First-principles data

Compound  Symmetry  System  Functional  Remark  Result
molybdenum cobalt boride MoCo3B2  P6/mmm  keeping the NbCo3B2 lattice  HSE12s  doubtful  N(E) within ~0.2 eV of EF 0.326 states/eV per atom
Ba2Ni2Al  Immm  -  PBEsol+DMFT  -  maximum PM-phase persistent d-shell moment 0.078 μ_B; largest unscreened (instantaneous) d-shell local moment 0.909 μ_B; effective mass enhancement 1.231